Computed values

Task: estimate the r2SCAN meta-GGA result for one impact of a neutral 15 eV Ar atom on (100)-oriented Si slab with a 2×1 reconstruction and every dimer atom singly terminated by Cl (incident along the normal, aimed at a point 0.1 Å from the highest Si atom, on a line that passes 0.75 Å from Cl 1.9 Å above the top and 0.10 Å from Si at the top, slab at 0 K, at the moment of the greatest force on the projectile) (remark: not checked against measurements; one trajectory, not a mean).
Answer: potential energy referenced to the undisturbed surface and a distant projectile 6.93 eV

Task: estimate the RPBE//r²SCAN+rVV10 result for the reaction CH3* → CH3(g) (desorption of a radical) at a surface Ga atom on otherwise uncovered (110) surface of GaSb (nothing adsorbed on one neighboring Sb, simulation cell of 1.58 nm²) (remark: not checked against measurements).
Answer: calculated desorption energy 1.25 eV

Task: estimate the optB88-vdW//r²SCAN+rVV10 result for the reaction Mo(MeCp)(CO)2(NO) → Mo(MeCp)(CO)2(NO)* (between the inhibitors; Mo(MeCp)(CO)2(NO) = dicarbonyl(methylcyclopentadienyl)(nitrosyl)molybdenum) at a full inhibitor layer of bis(dimethylamino)dimethylsilane (bound by SiMe2(NMe2)2 → SiC4H12N* + C2H6N*; 1.1 per nm²) on clean TiN(100) surface (1.78 nm² supercell) (remark: not checked against measurements).
Answer: ΔE, separated reactants → adsorbed products -1.94 eV

Task: estimate the r²SCAN-D4//ωB97X-D3(BJ) result for the gas-phase dissociation TaO(OMe)3 → TaO(OMe)2 + OCH3 (remark: not checked against measurements).
Answer: bond strength (BDE, 0 K) 4.81 eV

Task: estimate the PBE0-D3(BJ)//ωB97X-D3(BJ) result for dissociative electron attachment to gas-phase InF2Br yielding InF2⁻ + Br (remark: not checked against measurements).
Answer: thermochemical threshold E_th(0 K) 0.02 eV

Task: estimate the r2SCAN meta-GGA result for substitutional Cl at the Rh site of the Σ5 (310)[001] symmetric tilt grain boundary in CsCl-type RhAl (on the Rh site under the strongest compression, 1 solute/0.84 nm²) (remark: not checked against measurements; the solute relaxes over 1 Å off that site).
Answer: bulk-to-segregation-site energy difference for the solute, substitutional in bulk RhAl as reference (negative = exothermic segregation) -1.31 eV

Q: What does PBE0-D3(BJ)//ωB97X-D3(BJ) give for the dissociation of an isolated CHClBr molecule into CHCl and Br⁻ upon capture of a free electron (remark: not checked against measurements; a ground state's spin is unsure)?
A: The thermochemical threshold E_th(0 K) is 0.00 eV.

Task: estimate the r²SCAN ΔSCF result for an O atom (neighbours Zn at 1.92 Å (which has 4 O), Zn at 1.99 Å (3 O), Zn at 2.09 Å (4 O); H at 2.29 Å; 1.69 Å from the defect) at an O vacancy holding one H (charge -1; as H on metal; the missing O was bonded to 1 In, 1 Ga and 2 Zn; nearest metals Zn at 1.9 Å, Ga at 1.9 Å, In at 2.2 Å, Zn at 2.3 Å and Zn at 3.4 Å) in amorphous In-Ga-Zn oxide (In:Ga:Zn = 5:1:6) (remark: not checked against measurements; a learned potential made the glass; it may ionize in a larger cell; metals trap two of the electrons, and in HSE06 such forms are almost never as stable as charge +1; without the cell's charged background, about 0.2 eV higher per unit of positive charge).
Answer: core-electron binding energy shift ΔCEBE of O 1s from the O mean in the defect-free film -1.34 eV

Q: What does TASK on r²SCAN geometries give for Si3Ge (P-4m2) with Bi on 6.25% of the Ge sites (7.5×10²⁰ cm⁻³) (ordered alloy, periodic array of neutral dopants, at the undoped r2SCAN lattice, no spin-orbit coupling) (remark: the same calculation in HSE06 missed its lab check; the sampled k-points may miss some valleys)?
A: The Fermi energy measured from the top of the valence band is 1.123 eV, the optical effective mass of the conduction electrons is 0.428 mₑ and the bare free-carrier plasmon energy is 1.56 eV.

Task: estimate the HSE06 on r²SCAN geometries result for an O atom (bonded to 1 In and 3 Zn; 2.82 Å from the defect) at an O vacancy (charge 0; the missing O was bonded to 2 In and 2 Zn; nearest metals In at 1.7 Å, Zn at 2.3 Å, In at 2.5 Å, Zn at 2.6 Å and Zn at 3.1 Å) in amorphous In-Zn oxide (In:Zn = 1:3) (remark: such values missed their lab check; a learned potential made the glass; it may ionize in a larger cell; includes a lasting rearrangement of the glass).
Answer: electric quadrupole coupling constant C_Q of the O-17 nucleus 1.95 MHz

Task: estimate the HSE06 on r²SCAN geometries result for an In atom (bonded to 6 O; 3.91 Å from the defect) at an O vacancy (charge 0; the missing O was bonded to 2 In and 2 Zn; nearest metals Zn at 1.6 Å, In at 1.9 Å, In at 2.2 Å, Zn at 2.4 Å and In at 3.5 Å) in amorphous In-Ga-Zn-O (In:Ga:Zn = 2:1:1) (remark: such values missed their lab check, which had only other elements; a learned potential made the glass; the sign means little, as η is near 1).
Answer: ¹¹⁵In quadrupolar coupling constant C_Q -240 MHz

Q: What does LAK on r²SCAN geometries give for an In atom (bonded to 6 O; 3.81 Å from the defect) at an O vacancy holding one H (charge -1; as H on metal; the missing O was bonded to 3 In and 1 Zn; nearest metals In at 1.7 Å, Zn at 2.1 Å, In at 2.5 Å, In at 2.6 Å and In at 3.4 Å) in amorphous In-Ga-Zn-O (In:Ga:Zn = 5:1:3) (remark: such values missed their lab check, which had only other elements; a learned potential made the glass; it may ionize in a larger cell; metals trap two of the electrons, and in HSE06 such forms are almost never as stable as charge +1)?
A: The ¹¹⁵In quadrupolar coupling constant C_Q is -103 MHz.

Task: estimate the HSE06-D3(BJ)//r²SCAN+rVV10 result for the reaction Cl* + H* → HCl(g) (recombinative desorption) at the two atoms of one dimer (Si-Cl and Si-H) on otherwise H-covered Si0.25Ge0.75(001)-2×1 (2.51 nm² cell) (remark: r2SCAN+rVV10 missed its lab check on barriers; one random arrangement of the alloy).
Answer: forward activation energy 2.64 eV, reverse barrier from the adsorbed products 0.00 eV and ΔE‡_overall, largest rise from any state to a subsequent one, desorption step included 2.96 eV

Q: What does r²SCAN+rVV10 give for a substrate-free ZrO2 film with a thickness of 8 cation layers, cut parallel to the (110) plane of the polar Pca21 crystal (top and bottom surfaces each with 5 adsorbed H2O per 37 Å² cell, polar direction c) (remark: not checked against measurements)?
A: The film-center polar displacement along the bulk polar direction divided by the bulk polar displacement is 94 %, the magnitude of the cation off-centring relative to the anions, parallel to the surface, at the centre of the film is 0.270 Å and the absolute out-of-plane polar displacement of the cations with respect to the anions at mid-film is 0.000 Å.

Q: What does HSE06-D3(BJ)//r²SCAN+rVV10 with a ωB97M-V cluster correction give for the reaction N-H* + SiH3(NiPr2) → N-SiH3* + HNiPr2 (first ligand exchange) on (101)-oriented alpha-cristobalite SiO2 with a surface concentration of 4.9 NH2/nm2 (1.63 nm² supercell) (remark: r2SCAN+rVV10 missed its lab check on barriers; the surface is metastable, as it has a lower form)?
A: The E_act (adsorbed reactants → TS) is 1.42 eV, the transition state energy E_TS referenced to the non-interacting reactants is 0.73 eV, the reverse barrier from the adsorbed products is 1.39 eV and the effective activation barrier E_eff (maximum height of any state above any preceding state, desorption included) is 1.42 eV.

Task: estimate the PBE0-D3(BJ)/SMD//B3LYP-D4 result for the reaction of the F⁻ anion with Si(CH3)2(NH2)–NHSiH3 (model compound for SiCN) that cleaves the Si–N linkage in water (3 extra explicit H2O, [etchant] = 1 M, associative pathway) (remark: this method missed its lab check).
Answer: ΔG_RC relative to isolated reactants (T = 25 °C) 19.5 kJ/mol, Gibbs energy of activation Δ‡G for TS1 measured from the isolated reactants (formation of the Si-F bond, 25 °C) 89.6 kJ/mol, G(adduct intermediate) − G(separated reactants) at 25 °C 82.1 kJ/mol, Gibbs free energy ΔG at 25 °C of the second transition state, in which the Si–N bond breaks and H is transferred, referenced to infinitely separated reactants 93.9 kJ/mol and free energy of the product complex with respect to the isolated reactants at 25 °C 52.5 kJ/mol

Q: What does r²SCAN-D4//ωB97X-D3(BJ) give for the gas-phase dissociation GaMe2(SH) → GaMe2 + SH (remark: not checked against measurements)?
A: The bond strength (BDE, 0 K) is 3.75 eV.

Task: estimate the LAK ΔSCF on r²SCAN geometries result for an O atom (bonded to 1 Hf at 1.94 Å, 1 Ti at 2.00 Å and 1 Y at 2.10 Å; bonded to the added Y; 1.9 Å into the monoclinic HfO2(010) from the electrode's outer plane) at Y on Hf's site (2.8 Å into the monoclinic HfO2(010) from the electrode's outer plane) in a stack of monoclinic HfO2(010) slab contacted on both sides by TiN(001) (remark: atoms' shifts narrowly missed their lab check; one small model of the interface; the stack has a lower, rebuilt form).
Answer: O 1s BE shift vs. the same atom without the defect -0.58 eV

Task: estimate the ωB97M-V//ωB97X-D3(BJ) result for the gas-phase ion-pair formation e⁻ + PH2(CF3) → PH(CF3)⁺ (rearranged) + H⁻ + e⁻ (remark: not checked against measurements).
Answer: thermochemical threshold E_th(0 K) 11.00 eV

Q: What does rev-vdW-DF2 give for P2 on Rh(111) (remark: a pose with a barely broken bond is lower; some starts fell apart, so it may be short-lived)?
A: The net adsorbate charge (Bader partitioning of the electron density) is 0.23 e, the work function change upon adsorption at one adsorbate per 1.01 nm² is -0.11 eV and the highest harmonic vibrational frequency of the adsorbate is 350 cm⁻¹.

Task: estimate the r²SCAN+rVV10 result for the reaction Ti(NMe2)4 → C8H23N4Ti* + H* (by C-H scission; Ti(NMe2)4 = tetrakis(dimethylamido)titanium) on clean Ru(0001) (1.01 nm² supercell) (remark: crowded by its periodic images).
Answer: Bader charge of the reacting Ru atom at the transition state 0.04 e, Bader charge of the reacting C atom at the transition state 0.22 e and Bader charge of the reacting H atom at the transition state -0.04 e

Q: What does r²SCAN molecular dynamics give for the recoil ejection of NH2 from the surface of aminated monoclinic HfO2(001), with 3.8 bridging NH2 and 3.8 bridging OH per nm² (single trajectory, recoil energy 5.858 eV, whole NH2 group kicked along the outward surface normal, 2 N–Hf bonds to the surface, group's N atom 0.82 Å below the topmost atom, 1.06 nm² cell, 0 K)?
A: The outward normal displacement Δz of NH2 at 6.54 fs is 0.53 Å, the outward normal displacement Δz of NH2 at 13.57 fs is 1.02 Å, the outward normal displacement Δz of NH2 at 22.39 fs is 1.51 Å, the outward normal displacement Δz of NH2 at 34.17 fs is 2.00 Å, the outward normal displacement Δz of NH2 at 50.67 fs is 2.52 Å and the outward normal displacement Δz of NH2 at 70.17 fs is 3.03 Å.

Task: estimate the HSE06 hybrid DFT result for an indium dopant on a cadmium site in wurtzite CdS (remark: this method missed its lab check).
Answer: highest stable defect charge state 1 e and lowest stable defect charge state 0.00 e

Q: What does ωB97M(2)//PBE0-D3(BJ) give for the gas-phase reaction NbOBr3 → NbOBr2 + Br (remark: not checked against measurements)?
A: The DH_298 (bond dissociation enthalpy) is 370.7 kJ/mol.